Q: What does PBEsol on r2SCAN+rVV10 geometries give for an unsupported ultrathin film of rutile-phase GeO2 (P42/mnm) consisting of 3 cation planes parallel to (101) (zero adsorbate coverage) (remark: not checked against measurements; it may have no barrier to the lower form; only metastable)?
A: The specific surface energy (mean of both faces) is 1.62 J/m2, the E − E_bulk(rutile, P42/mnm) is 783.0 meV per cation and the magnitude of the vacuum potential step across the slab is 0.00 eV.

Q: What does PBEsol ΔSCF on r2SCAN+rVV10 geometries give for an O atom (in OH; bonded to H, and to Si of the surface; donating an H bond to O) of reacted H2O2 (split into 2 × OH (on Si)) on Si(100)-(2×1):F with F–Si–Si–F dimers (adsorbed at an areal density of 0.85/nm²) (remark: other products may be lower)?
A: The binding energy Eb of the oxygen 1s level with respect to the vacuum level of the surface without adsorbates (calibrated to one measured line) is 537.77 eV.

Task: estimate the HSE06 on r2SCAN geometries (VASP) result for S on As's site at the antiphase boundary on (110) in AsGa [F-43m] (after in-plane rigid-body translation from the ideal structure, charge state +1, relative to the same site in the bulk) (remark: not checked against measurements; the reference site may not be converged).
Answer: segregation energy at a site with 1 arsenic and 3 gallium neighbours, 1.1 Å from the fault centre 0.453 eV and site energy ΔE for 4-fold Ga coordination, 3.0 Å from the central plane of the planar defect -0.078 eV

Task: estimate the HSE06 (relaxed in HSE06) result for hydrogen interstitial defect in a-Ga-Zn-O, Ga/Zn = 2/1 (sample #3 (168 atoms), Fermi level at the CBM, relative to ½H2) (remark: a learned potential made the glass; not checked against measurements).
Answer: site-minimum formation energy, charge +1 -0.48 eV and defect formation energy at the lowest-energy site (q = -1, only the hydride counted for q = -1) 0.25 eV

Q: What does rev-vdW-DF2 give for substitutional Sb at a site 2.2 Å below the Ta(110) surface (remark: this method missed its lab check on pure metals)?
A: The E_subst for Sb replacing Ta, with μ(Sb) = E(SbH3, gas) − (3/2)E(H2, gas) and μ(Ta) = E(solid Ta) per atom is -1.12 eV and the segregation energy relative to the equivalent site 4.6 Å below the surface (negative if this site is favored) is 0.54 eV.

Q: What does ωB97M-V//ωB97X-D3(BJ) give for gaseous SnH(NH2)2 (name: diamidohydridotin) (remark: not checked against measurements)?
A: The vertical ionization potential is 7.56 eV, the IP_ad is 6.61 eV, the VEA is 1.12 eV, the electron affinity E(optimized neutral) − E(optimized anion) is 1.87 eV and the vertical electron detachment energy of the anion is 2.60 eV.

Q: What does harmonic transition-state theory on r2SCAN+rVV10//rev-vdW-DF2 give for the reaction CCC* → C2* + C* on Mo(110) (remark: the same calculation in rev-vdW-DF2 missed its lab check on barriers)?
A: The log10 of the forward rate constant in s⁻¹ at 200 °C is 3.7, the log10 of the forward rate constant in s⁻¹ at 300 °C is 5.4, the log10 of the forward rate constant in s⁻¹ at 400 °C is 6.5 and the log10 of the reverse reaction rate per site in s⁻¹ at unit coverages and 300 °C is -2.4.

Task: estimate the r2SCAN with semicore states result for a Zn atom (bonded to 5 O at 1.99 to 2.21 Å) in amorphous InGaZnO4 generated with a cooling rate of 270 K/ps (undefected host, quenched structure no. 2) (remark: such values missed their lab check; a learned potential made the glass).
Answer: C_Q (e²qQ/h) of ⁶⁷Zn -19.7 MHz

Q: What does one-shot HSE06 on r2SCAN+rVV10 orbitals and geometries give for a free-standing (111) film of 5 cation layers cut from polar orthorhombic (Pca21) ZrO2 (polar axis c, with 1 × (O added as a peroxide) on each face per 46 Å² cell) (remark: this method missed its lab check; it may have no barrier to the lower form; only metastable; the k-mesh can miss a band edge)?
A: The IE from the bulk valence band edge (P⁺ face) is 7.28 eV and the ionisation energy from the bulk band edge (polarisation's negative face) is 9.15 eV.

Task: estimate the HSE06 on r2SCAN+rVV10 geometries result for the 180° domain wall on the (10-10) plane in wurtzite AlN (zigzag polarity inversion boundary (IDB*)) (remark: not checked against measurements).
Answer: domain wall formation energy per unit area 247.9 mJ/m² and domain-wall sideways-motion barrier per unit area (entire wall advancing one step) 529.2 mJ/m²

Task: estimate the HSE06 (partly with r2SCAN force constants) + T-matrix and Boltzmann transport result for P on O's site in monoclinic HfO2 [P21/c] (threefold O site, charge +5, P relaxed off the site, like an interstitial beside a vacancy, no free-carrier scattering, 1e20 defects/cm³, averaged over directions) (remark: the same calculation in r2SCAN missed its lab check on dopants that give free carriers; the defect's scattering is probably a little low; the host's anharmonic force constants fit less well than usual).
Answer: κL (300 K, boundary MFP 20 nm) 4.03 W/mK, κL (300 K, boundary MFP 100 nm) 5.68 W/mK and κL (300 K, boundary MFP 1000 nm) 7.74 W/mK

Q: What does rev-vdW-DF2 give for the reaction Co(CH3CH(CH2)NC(CH3)NCH(CH3)CH3)* → Co* + CH3CH(CH2)NC(CH3)NCH(CH3)CH3* on Al/Co-terminated CoAl(110) (remark: this method missed its lab check; the program warned about an electronic state; the barrier may be far too high, as the path may not begin at the reactant's lowest pose; DFT didn't follow the whole path)?
A: The activation energy from the adsorbed reactant is 0.86 eV.

Task: estimate the r2SCAN result for a Ga atom (neighbours O at 1.79, 1.84, 1.85 and 1.87 Å; nearest metal Zn at 2.63 Å) in amorphous oxide with a metal composition of In:Ga:Zn = 1:1:2 (undefected host, quenched structure no. 6) (remark: not checked against measurements; a learned potential made the glass).
Answer: initial-state chemical shift of the Ga 1s binding energy from its mean in the defect-free film -0.49 eV

Task: estimate the rev-vdW-DF2 result for an ordered monolayer of the phosphonic acid C4H11O3P (R-PO(OH)2 → RPO3H* + ½ H2, R = butyl) on bare Cu(100) substrate (remark: this kind of calculation missed its lab check; at one density or more, a proton has passed between the heads, so the equation gives their average form).
Answer: surface density that minimises the energy per adsorbed molecule (3.94, 4.51 and 5.26 compared) 4.51 molecules/nm²

Q: What does LDA give for the polar Pca2₁ phase of Hf0.5Zr0.5O2 with 6.25 cat.% Al and compensating vacancies on 1.56% of O sites ((001) layer biaxially strained by -2%, one Hf15Zr15Al2O63 quasirandom cell, no configurational averaging) (remark: not checked against measurements)?
A: The unit-cell edge length a is 5.075 angstrom, the cell length b is 4.878 angstrom and the cell length c is 5.071 angstrom.

Q: What does HSE06 on r2SCAN+rVV10 geometries give for wurtzite Al0.67Sc0.33N with Ga on 16.7% of the cation sites ((0001) film at +3% biaxial strain, one quasi-random Al24Sc16Ga8N48 cell) (remark: this method missed its lab check)?
A: The calculated Eg (counting any defect levels) is 3.82 eV.